| Compound | Case | Functional | Remark | (+3/+1) charge transition level above the a-InGaZnO<sub>4</sub> VBM [eV] | E<sub>CBM</sub>(a-InGaZnO<sub>4</sub>) − ε(+3/+1) [eV] | (+3/+1) charge transition level above the a-SiO<sub>2</sub> VBM [eV] | E<sub>CBM</sub>(a-SiO<sub>2</sub>) − ε(+3/+1) [eV] |
|---|---|---|---|---|---|---|---|
| interstitial Ga near the interface of amorphous SiO<sub>2</sub> on amorphous InGaZnO<sub>4</sub> (model 2) | 2.3 Å into the amorphous SiO2 from interface 2, bonded to 4 O at charge +3, bonded to 1 O at charge +1 | DFT-HSE06 | one site in one model; not converged with the cell's size; its depth differs with its charge; this method missed its lab check | 2.31 | 0.32 | 3.16 | 4.31 |